Relaxed structures from a DFT study of Be on C's site next to O on C's site in C (Fd-3m)

They can include metastable forms, forms that only their symmetry keeps from distorting, and reference structures, such as a clean host or a free molecule. Many lattices were held, and may come from another functional. Learned potentials proposed many of the starting structures, and made any amorphous part.

A supercell with the defect (1 Be, 94 C and 1 O atoms, charge -1, net moment 1 μB), relaxed in r2SCAN:
96
Lattice="-7.1196 3.5598 3.5598 -7.1196 -5.3397 1.7799 0 1.7799 8.8994" pbc="T T T"
C -4.004 -2.215 1.336
C -2.23 -0.442 1.305
C -6.672 -4.891 2.227
C -4.895 -3.105 2.235
C -3.124 -1.323 2.217
C -1.354 0.449 2.211
C -4.965 0.406 2.262
C -7.568 -4.007 3.116
C -5.785 -2.227 3.119
C -7.553 -0.436 3.118
C -4.023 -0.439 3.109
C -5.786 1.323 3.123
C -2.213 1.359 3.124
C -6.675 -3.12 4.011
C -8.437 -1.316 4.007
C -4.894 -1.341 4.009
C -6.682 0.454 4.014
C -3.119 0.454 3.996
C -8.444 2.22 4.001
C -4.891 2.229 4.004
C -10.172 -3.043 4.071
C -11.096 -2.204 4.917
C -7.556 -2.223 4.9
C -4.003 -2.222 4.896
C -9.339 -0.436 4.902
C -5.782 -0.448 4.888
C -2.227 -0.44 4.886
C -7.567 1.331 4.893
C -4.003 1.337 4.89
C -5.782 3.113 4.893
C -8.437 -3.12 5.802
C -10.236 -1.316 5.808
C -6.675 -1.333 5.786
C -3.113 -1.332 5.78
C -4.897 0.433 5.769
C -1.33 0.446 5.782
C -8.462 0.451 5.79
C -6.683 2.22 5.774
C -3.117 2.225 5.79
C -5.787 1.308 6.647
C -7.59 3.115 6.648
C -7.545 -4.012 6.683
C -9.34 -2.224 6.685
C -5.778 -2.213 6.676
C -11.122 -0.436 6.689
C -7.571 -0.447 6.677
C -3.998 -0.449 6.662
C -9.355 1.34 6.672
C -2.219 1.333 6.669
C -3.119 0.432 7.547
C -4.912 2.189 7.545
C -6.664 -3.101 7.566
C -12.018 -1.337 7.571
C -8.463 -1.336 7.574
C -4.891 -1.326 7.566
C -10.244 0.449 7.572
C -6.685 0.434 7.561
C -8.471 2.222 7.558
C -6.69 3.978 7.552
C -5.939 2.933 8.299
C -3.994 1.318 8.434
C -11.138 -2.23 8.465
C -7.556 -2.221 8.452
C -12.901 -0.457 8.464
C -9.363 -0.449 8.467
C -5.784 -0.442 8.456
C -7.593 1.309 8.452
C -8.442 -3.109 9.33
C -6.676 -1.331 9.349
C -8.471 0.432 9.348
C -4.898 0.448 9.344
C -6.695 2.193 9.332
C -3.085 2.18 9.271
C -10.256 -1.347 9.37
C -12.014 0.455 9.35
C -9.339 -2.245 10.228
C -5.779 -2.208 10.249
C -7.576 -0.456 10.24
C -11.096 -0.366 10.248
C -5.8 1.32 10.245
C -9.329 1.351 10.235
C -7.548 3.119 10.221
Be -3.997 3.136 10.24
C -8.463 -1.34 11.129
C -6.69 0.431 11.121
C -10.206 0.48 11.14
C -8.44 2.235 11.123
C -6.647 4.003 11.11
O -11.943 -1.08 11.203
C -12.883 -0.362 12.044
C -9.323 -0.427 12.04
C -11.111 1.359 12.024
C -9.335 3.119 12.008
C -7.55 4.9 12.002
C -11.999 0.481 12.936
C -10.228 2.238 12.91

A supercell with the defect (1 Be, 94 C and 1 O atoms, charge -1, net moment 1 μB), relaxed in HSE06:
96
Lattice="-7.1196 3.5598 3.5598 -7.1196 -5.3397 1.7799 0 1.7799 8.8994" pbc="T T T"
C -4.004 -2.215 1.336
C -2.229 -0.443 1.306
C -6.672 -4.891 2.226
C -4.895 -3.105 2.235
C -3.123 -1.323 2.217
C -1.355 0.449 2.211
C -4.967 0.403 2.264
C -7.568 -4.007 3.115
C -5.785 -2.227 3.119
C -7.553 -0.436 3.118
C -4.022 -0.44 3.11
C -5.787 1.324 3.124
C -2.212 1.358 3.125
C -6.675 -3.12 4.011
C -8.437 -1.316 4.007
C -4.894 -1.341 4.009
C -6.682 0.454 4.014
C -3.119 0.454 3.996
C -8.444 2.22 4
C -4.891 2.229 4.003
C -10.17 -3.04 4.073
C -11.097 -2.202 4.919
C -7.556 -2.223 4.901
C -4.004 -2.223 4.897
C -9.339 -0.436 4.902
C -5.782 -0.448 4.888
C -2.227 -0.44 4.886
C -7.567 1.331 4.894
C -4.003 1.337 4.89
C -5.783 3.114 4.893
C -8.437 -3.12 5.802
C -10.235 -1.315 5.809
C -6.675 -1.332 5.786
C -3.113 -1.333 5.78
C -4.896 0.433 5.769
C -1.33 0.445 5.781
C -8.462 0.451 5.79
C -6.683 2.22 5.775
C -3.117 2.225 5.79
C -5.787 1.308 6.647
C -7.59 3.115 6.648
C -7.545 -4.012 6.683
C -9.341 -2.224 6.685
C -5.778 -2.213 6.675
C -11.123 -0.435 6.689
C -7.571 -0.447 6.677
C -3.999 -0.45 6.662
C -9.356 1.34 6.672
C -2.219 1.333 6.669
C -3.118 0.431 7.547
C -4.911 2.188 7.544
C -6.663 -3.101 7.565
C -12.018 -1.337 7.571
C -8.462 -1.336 7.574
C -4.891 -1.326 7.566
C -10.244 0.449 7.573
C -6.685 0.434 7.561
C -8.471 2.222 7.558
C -6.691 3.979 7.551
C -5.941 2.931 8.297
C -3.994 1.317 8.432
C -11.138 -2.23 8.465
C -7.556 -2.221 8.452
C -12.901 -0.457 8.464
C -9.364 -0.449 8.468
C -5.784 -0.442 8.456
C -7.594 1.308 8.452
C -8.442 -3.109 9.33
C -6.676 -1.331 9.348
C -8.472 0.432 9.348
C -4.898 0.447 9.344
C -6.697 2.191 9.333
C -3.082 2.178 9.268
C -10.257 -1.347 9.371
C -12.015 0.456 9.35
C -9.337 -2.245 10.226
C -5.779 -2.208 10.249
C -7.576 -0.456 10.24
C -5.801 1.318 10.245
C -9.33 1.351 10.235
C -7.549 3.118 10.221
Be -3.999 3.139 10.239
C -11.1 -0.367 10.254
C -8.463 -1.34 11.129
C -6.69 0.431 11.121
C -10.206 0.481 11.141
C -8.44 2.235 11.123
C -6.645 4.003 11.109
O -11.942 -1.071 11.202
C -12.878 -0.364 12.04
C -9.322 -0.425 12.04
C -11.111 1.359 12.025
C -9.335 3.119 12.008
C -7.549 4.9 12.002
C -11.998 0.482 12.936
C -10.227 2.239 12.91

A supercell with the defect (1 Be, 94 C and 1 O atoms, charge -1, net moment 1 μB), relaxed in PBEsol:
96
Lattice="-7.1196 3.5598 3.5598 -7.1196 -5.3397 1.7799 0 1.7799 8.8994" pbc="T T T"
C -4.004 -2.215 1.336
C -2.229 -0.443 1.306
C -6.673 -4.891 2.227
C -4.895 -3.105 2.235
C -3.123 -1.323 2.217
C -1.355 0.449 2.211
C -4.968 0.402 2.265
C -7.568 -4.007 3.116
C -5.785 -2.226 3.119
C -7.553 -0.436 3.118
C -4.022 -0.439 3.109
C -5.787 1.324 3.124
C -2.213 1.358 3.124
C -6.675 -3.119 4.011
C -8.437 -1.315 4.007
C -4.894 -1.341 4.009
C -6.682 0.454 4.015
C -3.119 0.454 3.996
C -8.444 2.22 4.001
C -4.891 2.229 4.003
C -10.171 -3.04 4.073
C -11.097 -2.203 4.918
C -7.556 -2.223 4.9
C -4.003 -2.222 4.896
C -9.339 -0.436 4.902
C -5.782 -0.448 4.888
C -2.226 -0.439 4.886
C -7.567 1.33 4.894
C -4.003 1.338 4.89
C -5.782 3.114 4.893
C -8.437 -3.12 5.802
C -10.236 -1.315 5.809
C -6.676 -1.332 5.786
C -3.113 -1.333 5.78
C -4.896 0.433 5.769
C -1.33 0.446 5.782
C -8.462 0.451 5.791
C -6.683 2.22 5.775
C -3.118 2.225 5.79
C -5.787 1.309 6.648
C -7.59 3.115 6.649
C -7.545 -4.011 6.683
C -9.341 -2.224 6.685
C -5.778 -2.213 6.675
C -11.123 -0.435 6.689
C -7.571 -0.447 6.677
C -3.998 -0.45 6.662
C -9.355 1.34 6.672
C -2.219 1.333 6.669
C -3.118 0.431 7.547
C -4.91 2.191 7.547
C -6.664 -3.101 7.565
C -12.018 -1.336 7.571
C -8.463 -1.336 7.574
C -4.891 -1.326 7.566
C -10.244 0.449 7.573
C -6.684 0.435 7.561
C -8.47 2.222 7.558
C -6.689 3.979 7.553
C -5.936 2.937 8.302
C -3.994 1.317 8.433
C -11.137 -2.23 8.464
C -7.556 -2.221 8.452
C -12.901 -0.456 8.463
C -9.363 -0.449 8.467
C -5.784 -0.442 8.456
C -7.592 1.309 8.451
C -8.442 -3.109 9.33
C -6.676 -1.331 9.348
C -8.471 0.432 9.348
C -4.898 0.448 9.344
C -12.015 0.455 9.349
C -6.694 2.194 9.333
C -3.082 2.177 9.268
C -10.256 -1.347 9.37
C -9.338 -2.245 10.227
C -5.779 -2.208 10.249
C -7.576 -0.456 10.24
C -11.096 -0.367 10.248
C -5.8 1.319 10.245
C -9.329 1.351 10.235
C -7.549 3.119 10.222
Be -4 3.137 10.237
C -8.463 -1.34 11.129
C -6.69 0.431 11.121
C -10.207 0.479 11.14
C -8.44 2.235 11.123
C -6.646 4.003 11.11
O -11.948 -1.086 11.197
C -12.883 -0.364 12.043
C -9.323 -0.427 12.039
C -11.111 1.359 12.024
C -9.335 3.119 12.008
C -7.549 4.9 12.002
C -11.998 0.48 12.936
C -10.228 2.238 12.91

A supercell with the defect (1 Be, 94 C and 1 O atoms, charge -1, net moment 1 μB), relaxed in RPBE:
96
Lattice="-7.1196 3.5598 3.5598 -7.1196 -5.3397 1.7799 0 1.7799 8.8994" pbc="T T T"
C -4.004 -2.215 1.336
C -2.229 -0.442 1.306
C -6.673 -4.891 2.227
C -4.895 -3.105 2.235
C -3.123 -1.323 2.217
C -1.355 0.449 2.211
C -4.965 0.404 2.263
C -7.568 -4.007 3.116
C -5.785 -2.226 3.119
C -7.553 -0.436 3.118
C -4.022 -0.439 3.109
C -5.786 1.324 3.123
C -2.213 1.358 3.123
C -6.675 -3.119 4.011
C -8.437 -1.316 4.007
C -4.894 -1.341 4.009
C -6.682 0.454 4.014
C -3.119 0.454 3.996
C -8.444 2.22 4.001
C -4.891 2.229 4.003
C -10.172 -3.043 4.071
C -11.097 -2.204 4.918
C -7.556 -2.223 4.9
C -4.003 -2.222 4.896
C -9.339 -0.436 4.902
C -5.782 -0.448 4.888
C -2.226 -0.439 4.886
C -7.567 1.331 4.894
C -4.003 1.337 4.89
C -5.782 3.114 4.893
C -8.437 -3.12 5.802
C -10.236 -1.316 5.808
C -6.675 -1.332 5.786
C -3.113 -1.333 5.78
C -4.896 0.433 5.769
C -1.33 0.446 5.782
C -8.462 0.451 5.79
C -6.683 2.22 5.775
C -3.117 2.225 5.79
C -5.787 1.309 6.648
C -7.59 3.115 6.649
C -7.545 -4.011 6.683
C -9.341 -2.224 6.684
C -5.778 -2.213 6.675
C -11.123 -0.435 6.689
C -7.571 -0.447 6.677
C -3.998 -0.45 6.662
C -9.355 1.34 6.672
C -2.219 1.333 6.669
C -3.118 0.432 7.547
C -4.91 2.191 7.547
C -6.664 -3.101 7.565
C -12.017 -1.336 7.571
C -8.462 -1.336 7.574
C -4.891 -1.326 7.566
C -10.243 0.449 7.572
C -6.684 0.435 7.561
C -8.47 2.222 7.558
C -6.69 3.979 7.553
C -5.938 2.936 8.301
C -3.994 1.318 8.434
C -11.137 -2.23 8.465
C -7.556 -2.221 8.452
C -12.901 -0.456 8.463
C -9.362 -0.449 8.466
C -5.784 -0.442 8.456
C -7.592 1.309 8.452
C -8.442 -3.109 9.33
C -6.676 -1.331 9.348
C -8.471 0.432 9.348
C -4.898 0.448 9.344
C -12.015 0.455 9.349
C -6.694 2.194 9.333
C -3.083 2.179 9.271
C -10.256 -1.347 9.37
C -9.338 -2.245 10.228
C -5.78 -2.208 10.249
C -7.576 -0.456 10.24
C -11.094 -0.366 10.245
C -5.799 1.32 10.245
C -9.329 1.351 10.235
C -7.549 3.119 10.222
Be -3.998 3.135 10.24
C -8.463 -1.34 11.129
C -6.69 0.431 11.121
C -10.206 0.479 11.14
C -8.44 2.235 11.123
C -6.647 4.003 11.11
O -11.948 -1.091 11.197
C -12.886 -0.363 12.046
C -9.323 -0.427 12.04
C -11.111 1.358 12.024
C -9.335 3.119 12.008
C -7.55 4.9 12.003
C -11.998 0.48 12.936
C -10.228 2.238 12.91
